Simulation summary

With r2SCAN, we obtain for Cl substituting for Al at the coincidence interface of RuAl(110) with Ta-terminated WC-type TaN(0001) (substituting on the most open Al site, one solute atom per 1.51 nm², matched at 6:10 surface cells, rotated by 24.7°, TaN strained by 1.6% and -0.5%) (remark: not checked against measurements; an idealized interface, with no sites tried inside the TaN) a segregation energy from a substitutional site in bulk RuAl (negative if bound) of -0.58 eV.

Calculations on the second intermediate in the aqueous cleavage of the Si-Si bond of SiH2-SiH2 in the ring SiH2(SiH2)4 (a cluster model of amorphous silicon) by HF2⁻ (3 further explicit waters, etchant at 1 mol/L, associative path; at this point: with the bond broken and a new group on the center) with B3LYP-D4/C-PCM yield a Si-Si distance (bond to the leaving group) of 4.778 Å, a Si-F distance (new bond) of 1.669 Å and an angle between the new bond and the bond to the leaving group of 100 degrees.

Calculations on an O atom (bonded to 1 In, 1 Ga and 1 Zn at 1.81 to 2.07 Å) in amorphous InGaZnO4 (cooled at 270 K/ps) (defect-free, quenched sample 6) with LAK on r2SCAN geometries (remark: such values missed their lab check; a learned potential made the glass) yield a quadrupole coupling C_Q of ¹⁷O of 4.68 MHz.

With unimolecular rate theory on r2SCAN-D4//PBE0-D3(BJ), we obtain for gaseous TiBr4 (10 Pa in 100 Pa of N2) (remark: the same calculation in ωB97M-V missed its lab check on main-group rates) a log10 of an upper bound on the total one-step unimolecular decomposition rate in s⁻¹ (100 °C) of -30.0, a log10 of an upper bound on the total one-step unimolecular decomposition rate in s⁻¹ (200 °C) of -20.5, a log10 of an upper bound on the total one-step unimolecular decomposition rate in s⁻¹ (300 °C) of -14.4, a log10 of an upper bound on the total one-step unimolecular decomposition rate in s⁻¹ (400 °C) of -10.3 and a temperature at which an upper bound on the total one-step unimolecular decomposition rate reaches 0.01 s⁻¹ of 800 °C.

Calculations on Al/Mo(111) adlayer system with atomic Al (1.2 nm² cell) with optB88-vdW//rev-vdW-DF2 (remark: not checked against measurements; lies above a mixture of thinner and denser layers in rev-vdW-DF2) yield a mean formation energy per adsorbate (2.5 per nm², against Al(s)) of -1.36 eV.

Calculations on the TS of the protolysis SiH2I2(g) + HCOOH(g) → SiH2IOCHO(g) + HI(g) (singlet path) with ωB97X-D3(BJ) yield a Si-I distance (breaking bond) of 2.65 Å, a Si-I Mayer bond order (breaking bond) of 0.79, a H-O distance (breaking bond) of 1.01 Å, a H-O Mayer bond order (breaking bond) of 0.83, a Si-O distance (forming bond) of 1.88 Å and a Si-O Mayer bond order (forming bond) of 0.61.

With HSE06 on r2SCAN+rVV10 geometries, we obtain for perovskite SrTiO3 with 1 Ge for Ti in 4 formula units (stress-free, space group P4/m) (remark: not checked against measurements) a calculated band gap of 3.49 eV.

With r2SCAN, we obtain for a free-standing 3.07 nm thick (111) film of Al3Sc (Pm-3m) (13 atomic layers, with 3.5 N atoms/nm² adsorbed in an ordered layer on the top face, 300 K, current along [10-1], by projection on atomic spheres) a share of the ballistic conductance (layer 12 from the top, Al/Sc) of 8.4 % and a share of the ballistic conductance (layer 13 from the top, Al/Sc) of 9.5 %.

Calculations on aniline adsorbed on amorphous Si2N2O with 1.7 NH2, 3.4 OH and 3.4 NH per nm² (coverage 0.85 per nm², intact) with r2SCAN+rVV10 (remark: not checked against measurements; one small patch, and a learned potential made the glass; the surface is metastable, as it has a lower form) yield an adsorption energy (negative if bound) of -0.83 eV.

With r2SCAN+rVV10//rev-vdW-DF2, we obtain for the reaction Ru(EtCp)(dmpd)(g) + 2 (CH3)3CNH2(g) → Ru(s) + 10 C2H4(g) + 2 HCN(g) (dmpd: 2,4-dimethylpentadienyl) (remark: this method missed its lab check, putting depositions too far uphill) an electronic reaction energy of 11.68 eV, a reaction free energy with each gas at 1 bar (200 °C) of 3.61 eV, a reaction free energy with each gas at 1 bar (300 °C) of 2.11 eV and a reaction free energy with each gas at 1 bar (400 °C) of 0.64 eV.

With r2SCAN+rVV10, we obtain for an O atom (bonded to C, and to Hf of the surface) of intact adsorbed acetic acid on fluorinated m-HfO2(-111) slab with 18.3 F atoms per nm² of surface (coverage 0.76 per nm²) (remark: the surface is metastable, as it has a lower form; a bond of the surface opens) a bond length O-C of 1.24 Å, a bond length O-Hf (to the surface) of 2.16 Å and a height above the adsorbate-free surface's top heavy atom of 0.0 Å.

Calculations on a Si dangling bond (backed by two Ge and one O) (charge 0; spin moment 1 μB; 0.4 Å into the Si0.75Ge0.25 from the Si0.75Ge0.25/SiO2 interface at the channel's lower face; nearest its centre are Si at 0.0 Å, O at 1.6 Å and Ge at 2.4 Å) in a stack of HfO2/SiO2 on strained Si0.75Ge0.25(001) with the in-plane lattice constant of Si with PBEsol on HSE06 geometries (remark: atoms' shifts narrowly missed their lab check; one small model of the interface; the alloy is an ordered stand-in) yield an initial-state Si 2p binding-energy shift caused by the defect (one atom 4.3 Å from the defect's centre) of 0.00 eV and an initial-state O 1s binding-energy shift caused by the defect (one atom 4.3 Å from the defect's centre) of 0.00 eV.

Calculations on gaseous AlCl3(PH3) (name: trichloro(phosphine)aluminium) with PBE0-D3(BJ)//ωB97X-D3(BJ) (remark: not checked against measurements) yield a vertical ionization energy of 10.52 eV, an adiabatic electron affinity of 0.84 eV and an anion vertical detachment energy of 2.13 eV.

Calculations on an isolated pair of neutral Rh and Cs atoms (lowest electronic state found, relative to the separate atoms) with scalar-relativistic Hartree-Fock (remark: not checked against measurements) yield an interaction energy (0.35 Å apart) of 9140.8 eV, an interaction energy (0.4 Å apart) of 6337.2 eV, an interaction energy (0.45 Å apart) of 4591.2 eV, an interaction energy (0.5 Å apart) of 3412.7 eV, an interaction energy (0.6 Å apart) of 1941.5 eV and an interaction energy (0.7 Å apart) of 1128.7 eV.

With r2SCAN, we obtain for a Zn atom (bonded to 4 O; 3.61 Å from the defect) at an O vacancy (charge +2; the missing O was bonded to 4 Zn; nearest metals Zn at 1.9 Å, Zn at 2.4 Å, Zn at 2.7 Å, Zn at 2.8 Å and Ga at 3.1 Å) in non-crystalline Ga-Zn oxide of metal composition Ga:Zn = 1:5 (remark: not checked against measurements; a learned potential made the glass; includes a lasting rearrangement of the glass; without the cell's charged background, about 0.2 eV higher per unit of positive charge; with the core hole its sign may differ) an initial-state Zn 1s binding-energy shift (relative to its element's mean in the defect-free film) of 0.23 eV and an initial-state Zn 1s binding-energy shift (relative to the same atom without the defect) of 0.09 eV.

With r2SCAN, we obtain for a Mo substitutional in Si-I (in its lowest form at each charge) an isotropic principal value of the elastic dipole (positive if it expands the crystal) (charge 0) of 3.6 eV.

With rev-vdW-DF2, we obtain for the MoF5 adsorbate on the mixed molybdenum/nitrogen termination of beta-Mo2N(001) (remark: this method missed its lab check on binding energies) a harmonic free energy of adsorption at 10 Pa (200 °C) of -3.90 eV, a harmonic free energy of adsorption at 10 Pa (300 °C) of -3.58 eV and a harmonic free energy of adsorption at 10 Pa (400 °C) of -3.26 eV.

Calculations on gaseous NiFCl⁺ (quartet, cation of: chlorofluoronickel) with ωB97X-D3(BJ) (remark: a ground state's spin is unsure) yield a zero-point energy of 0.075 eV.

With PBE0-D3(BJ), we obtain for gaseous Al(CH2Ph)Cl2 a dipole moment of 2.04 D, a HOMO energy of -6.90 eV, a calculated HOMO-LUMO gap of 5.72 eV, a zero-point energy of 319.6 kJ/mol, a standard entropy at 298 K of 429 J/(mol K) and a harmonic wavenumber of the strongest infrared band of 717 cm-1.

Calculations on the H interstitial in theta-Al2O3 (C2/m) (charge 0, spin 1/2, about Cs symmetry, nucleus: O with 1 H at 1.52 Å and 3 Al at 1.78 to 1.92 Å, 1.52 Å from the atom with the most spin) with DD-PBE0 on HSE06 geometries (remark: this charge is never the stable one) yield an isotropic ¹⁷O hyperfine coupling a of -143 MHz, an axial ¹⁷O hyperfine coupling b (A∥ = a + 2b) of -31.8 MHz, a quadrupole coupling eQVzz/h of ¹⁷O of -0.57 MHz and a net spin on the atom (in its Voronoi cell) of 0.191 electrons.

With ωB97M-V/SMD//B3LYP-D4, we obtain for the formation of Si(NH2)3(OC(O)(CH3)) and NH3 from CH3COOH and Si(NH2)4 in water (undissociated molecules at 1 mol/L in pure water, no explicit solvent) (remark: checked against only a few measurements) a Gibbs energy of reaction at 25 °C of -38.4 kJ/mol and an electronic energy of reaction of -38.3 kJ/mol.

With HISS, we obtain for Ga-site Sn paired with the N vacancy in α-GaN (net spin 0 μB at charge +2 and 1 μB at charge +1) (remark: such barriers missed their lab check, and real ones can be far lower) a Marcus capture barrier (electron capture at charge +2) of 0.03 eV, a classical capture barrier from the configuration-coordinate curves (hole capture at charge +1) of 2.17 eV and a Marcus capture barrier (hole capture at charge +1) of 1.68 eV.

With optB88-vdW//rev-vdW-DF2, we obtain for H2O(ads) on the mixed Mo–Si termination of tetragonal MoSi2(110) (remark: the same calculation in rev-vdW-DF2 missed its lab check) an adsorption energy (negative if bound) of -0.72 eV.

Calculations on an Hg atom inserted into amorphous Pd78Cu6Si16 (relaxed from the largest voids, mean over sites) with r2SCAN (remark: a learned potential made the glass) yield a Bader charge of Hg (at the easiest hop's saddle) of 0.11 e, a Bader volume of Hg (at the easiest hop's saddle) of 18.1 Å³, a magnetic moment of Hg (at the easiest hop's saddle) of 0.0 μB and a distance from Hg to its nearest atom (at the easiest hop's saddle) of 2.60 Å.